amorphous indium-gallium oxide (3:1 In:Ga), hydroxyl's O at interstitial H (charge -1; with two electrons trapped on metals) | HSE06 ΔSCF on r2SCAN geometries (remark: a learned potential made the glass; most sites may ionize in a larger cell; some sites aren't minima in HSE06; some sites include a lasting rearrangement of the glass; most sites are probably less stable than at charge +1) | scatter (1σ) of the core-level O 1s binding-energy shift (over 32 sites): 0.46 eV